r²SCAN+rVV10 predicts that TaNbN2 [P-3m1] has a mean density of states in a window of roughly ±0.4 eV centred on EF of 0.273 states/eV per atom.
HSE06 hybrid DFT predicts that the point defect Pt_As[0] in Pt5GaAs [P4/mmm, No. 123] (28-atom cell) has a mean density of states in a window of roughly ±0.4 eV centred on EF of 0.392 states/eV per atom.
HSE06 hybrid DFT gives the point defect V_Zr[0] in LaZrPd6 [P4/mmm, No. 123] (32-atom cell) (remark: doubtful) a mean density of states in a window of roughly ±0.4 eV centred on EF of 0.240 states/eV per atom.
r²SCAN+SOC predicts that the point defect W_Ta[0] (site 2 of 3) in Ta3W2Mo3P8 [Pm, No. 6] (32-atom cell) has a mean density of states in a window of roughly ±0.4 eV centred on EF of 0.395 states/eV per atom.